{"formula": "Sc2Ni3Si", "sg": "R-3m", "xc": "r²SCAN", "n(Sc 3d) per atom summed over filled states": 2.0, "normalized first moment of the occupied Sc 3d projected density of states about E_F [eV]": -2.28, "n(Ni 3d) per atom summed over filled states": 8.8, "normalized first moment of the occupied Ni 3d projected density of states about E_F [eV]": -2.32, "n(Si 3p) per atom summed over filled states": 3.3, "normalized first moment of the occupied Si 3p projected density of states about E_F [eV]": -4.06}
{"formula": "ZrTaCo₂Ir₂Zn₂", "sg": "P4̄m2, #115", "xc": "r²SCAN", "n(Ir 5d) per atom summed over filled states": 8.1, "normalized first moment of the occupied Ir 5d projected density of states about E_F [eV]": -3.12, "n(Zn 3d) per atom summed over filled states": 9.9, "normalized first moment of the occupied Zn 3d projected density of states about E_F [eV]": -7.07}
{"formula": "HfGeTe4", "sg": "Cmc21", "xc": "r²SCAN+rVV10", "n(Hf 5d) per atom summed over filled states": 3.0, "n(Ge 4s) per atom summed over filled states": 1.6, "band center ε_4s − E_VBM of occupied Ge states [eV]": -8.35, "n(Ge 4p) per atom summed over filled states": 2.4, "n(Te 5s) per atom summed over filled states": 1.8, "band center ε_5s − E_VBM of occupied Te states [eV]": -11.31}
{"formula": "Nb3C2", "sg": "Fddd", "xc": "r²SCAN", "n(Nb 4d) per atom summed over filled states": 4.0, "normalized first moment of the occupied Nb 4d projected density of states about E_F [eV]": -3.29, "n(C 2p) per atom summed over filled states": 3.2, "normalized first moment of the occupied C 2p projected density of states about E_F [eV]": -4.53}
{"formula": "ScGa₂Al₃", "sg": "C2/c, #15", "xc": "r²SCAN", "n(Al 3p) per atom summed over filled states": 2.0, "normalized first moment of the occupied Al 3p projected density of states about E_F [eV]": -4.15}
{"formula": "Sr₅Zn₅Ga₂", "sg": "C2/m, #12", "xc": "r²SCAN", "n(Zn 3d) per atom summed over filled states": 10, "normalized first moment of the occupied Zn 3d projected density of states about E_F [eV]": -7.25, "n(Ga 4s) per atom summed over filled states": 1.7, "normalized first moment of the occupied Ga 4s projected density of states about E_F [eV]": -5.94, "n(Ga 4p) per atom summed over filled states": 3.6, "normalized first moment of the occupied Ga 4p projected density of states about E_F [eV]": -1.58}
{"formula": "NpIr₂P₂", "sg": "P4/nmm, #129", "xc": "r²SCAN", "n(P 3p) per atom summed over filled states": 3.4, "normalized first moment of the occupied P 3p projected density of states about E_F [eV]": -5.39}
{"formula": "K₂TcI₂Br₄", "sg": "C2/m, #12", "xc": "r²SCAN+rVV10", "n(Br 4p) per atom summed over filled states": 5.4, "band center ε_4p − E_VBM of occupied Br states [eV]": -1.84}
{"formula": "Ce₂Ru₂Sn", "sg": "Cmmm, #65", "xc": "r²SCAN", "n(Ce 5d) per atom summed over filled states": 2.4, "normalized first moment of the occupied Ce 5d projected density of states about E_F [eV]": -2.48, "n(Ce 4f) per atom summed over filled states": 1.1, "normalized first moment of the occupied Ce 4f projected density of states about E_F [eV]": -1.18, "n(Ru 4d) per atom summed over filled states": 7.3, "normalized first moment of the occupied Ru 4d projected density of states about E_F [eV]": -2.27}
{"formula": "La5Si2P2", "sg": "Cmce", "xc": "r²SCAN+rVV10", "n(La 5d) per atom summed over filled states": 2.1, "n(La 4f) per atom summed over filled states": 0.2, "normalized first moment of the occupied La 4f projected density of states about E_F [eV]": -1.78, "n(Si 3p) per atom summed over filled states": 2.9, "normalized first moment of the occupied Si 3p projected density of states about E_F [eV]": -2.03, "n(P 3p) per atom summed over filled states": 3.8}
{"formula": "Nb₂TeO₈", "sg": "C2/m, #12", "xc": "r²SCAN", "n(Nb 4d) per atom summed over filled states": 2.6, "band center ε_4d − E_VBM of occupied Nb states [eV]": -3.26, "n(Te 5s) per atom summed over filled states": 0.6, "band center ε_5s − E_VBM of occupied Te states [eV]": -9.41, "n(Te 5p) per atom summed over filled states": 1.1, "band center ε_5p − E_VBM of occupied Te states [eV]": -5.70}
{"formula": "Sc6Co2Pd", "sg": "Immm", "xc": "r²SCAN", "n(Sc 3d) per atom summed over filled states": 1.9, "normalized first moment of the occupied Sc 3d projected density of states about E_F [eV]": -1.49, "n(Co 3d) per atom summed over filled states": 8.0, "normalized first moment of the occupied Co 3d projected density of states about E_F [eV]": -1.80, "n(Pd 4d) per atom summed over filled states": 9.3, "normalized first moment of the occupied Pd 4d projected density of states about E_F [eV]": -3.66}
{"formula": "NdNi2Sb2", "sg": "P4/nmm", "xc": "r²SCAN", "n(Nd 5d) per atom summed over filled states": 2.4, "normalized first moment of the occupied Nd 5d projected density of states about E_F [eV]": -2.68, "n(Ni 3d) per atom summed over filled states": 9.0, "normalized first moment of the occupied Ni 3d projected density of states about E_F [eV]": -1.98, "n(Sb 5s) per atom summed over filled states": 1.6, "normalized first moment of the occupied Sb 5s projected density of states about E_F [eV]": -10.19}
{"formula": "Sr₂IrPt₃Ga₄", "sg": "P4̄m2, #115", "xc": "r²SCAN", "n(Ir 5d) per atom summed over filled states": 8.2, "normalized first moment of the occupied Ir 5d projected density of states about E_F [eV]": -2.55, "n(Pt 5d) per atom summed over filled states": 9.1, "normalized first moment of the occupied Pt 5d projected density of states about E_F [eV]": -3.62, "n(Ga 4s) per atom summed over filled states": 1.3, "normalized first moment of the occupied Ga 4s projected density of states about E_F [eV]": -6.77}
{"formula": "NiRh₃Zn₂", "sg": "Cmmm, #65", "xc": "r²SCAN", "n(Ni 3d) per atom summed over filled states": 8.6, "normalized first moment of the occupied Ni 3d projected density of states about E_F [eV]": -2.36, "n(Rh 4d) per atom summed over filled states": 8.6, "normalized first moment of the occupied Rh 4d projected density of states about E_F [eV]": -2.26, "n(Zn 3d) per atom summed over filled states": 10, "normalized first moment of the occupied Zn 3d projected density of states about E_F [eV]": -6.84}
{"formula": "ThCr2Si2-type TbIr₂Si₂", "xc": "r²SCAN", "n(Tb 5d) per atom summed over filled states": 2.2, "normalized first moment of the occupied Tb 5d projected density of states about E_F [eV]": -3.28, "n(Ir 5d) per atom summed over filled states": 8.1, "normalized first moment of the occupied Ir 5d projected density of states about E_F [eV]": -3.85, "n(Si 3p) per atom summed over filled states": 2.8, "normalized first moment of the occupied Si 3p projected density of states about E_F [eV]": -4.67}
{"formula": "Sr₂YOsO₆", "sg": "P2₁/c, #14", "xc": "r²SCAN", "n(Y 4d) per atom summed over filled states": 1.3, "band center ε_4d − E_VBM of occupied Y states [eV]": -3.96, "n(Os 5d) per atom summed over filled states": 5.2, "band center ε_5d − E_VBM of occupied Os states [eV]": -4.49, "n(O 2p) per atom summed over filled states": 5.1, "band center ε_2p − E_VBM of occupied O states [eV]": -3.49}
{"formula": "Ti₅Al", "sg": "P6̄2m, #189", "xc": "r²SCAN", "n(Ti 3d) per atom summed over filled states": 2.9, "normalized first moment of the occupied Ti 3d projected density of states about E_F [eV]": -1.33, "n(Al 3p) per atom summed over filled states": 2.6, "normalized first moment of the occupied Al 3p projected density of states about E_F [eV]": -2.59}
{"formula": "Ti₂Ta₂VB₆", "sg": "Cmmm, #65", "xc": "r²SCAN", "n(Ti 3d) per atom summed over filled states": 2.9, "normalized first moment of the occupied Ti 3d projected density of states about E_F [eV]": -2.24, "n(Ta 5d) per atom summed over filled states": 3.9, "normalized first moment of the occupied Ta 5d projected density of states about E_F [eV]": -2.99, "n(V 3d) per atom summed over filled states": 3.8, "normalized first moment of the occupied V 3d projected density of states about E_F [eV]": -2.63}
{"formula": "RbNbOBr₄", "sg": "C2, #5", "xc": "r²SCAN+rVV10", "n(Rb 4p) per atom summed over filled states": 6.0, "band center ε_4p − E_VBM of occupied Rb states [eV]": -9.05, "n(Nb 4d) per atom summed over filled states": 3.0, "band center ε_4d − E_VBM of occupied Nb states [eV]": -3.00, "n(O 2p) per atom summed over filled states": 4.6, "band center ε_2p − E_VBM of occupied O states [eV]": -3.22}
{"formula": "Mg₂IrCu", "sg": "Fm3̄m, #225", "xc": "r²SCAN", "n(Ir 5d) per atom summed over filled states": 8.8, "normalized first moment of the occupied Ir 5d projected density of states about E_F [eV]": -2.21, "n(Cu 3d) per atom summed over filled states": 9.8, "normalized first moment of the occupied Cu 3d projected density of states about E_F [eV]": -3.05}
{"formula": "Sc₂MnCo₅B₂", "sg": "P4/mbm, #127", "xc": "r²SCAN", "n(B 2p) per atom summed over filled states": 2.8, "normalized first moment of the occupied B 2p projected density of states about E_F [eV]": -3.92}
{"formula": "SrBiF₅", "sg": "Pbcm, #57", "xc": "r²SCAN", "n(Bi 6s) per atom summed over filled states": 1.8, "band center ε_6s − E_VBM of occupied Bi states [eV]": -6.55, "n(Bi 6p) per atom summed over filled states": 1.0, "band center ε_6p − E_VBM of occupied Bi states [eV]": -2.81, "n(F 2p) per atom summed over filled states": 5.7, "band center ε_2p − E_VBM of occupied F states [eV]": -1.71}
{"formula": "C16H28N2O5S", "sg": "P1", "xc": "r²SCAN+rVV10", "n(C 2p) per atom summed over filled states": 2.8, "band center ε_2p − E_VBM of occupied C states [eV]": -4.93, "n(H 1s) per atom summed over filled states": 0.7, "band center ε_1s − E_VBM of occupied H states [eV]": -4.93, "n(O 2p) per atom summed over filled states": 4.6, "band center ε_2p − E_VBM of occupied O states [eV]": -3.44}